DFT results

compound, space group, method, volume [Å³/atom]
cubic ZnSc₇N₈, Fm-3m, r2SCAN, 11.3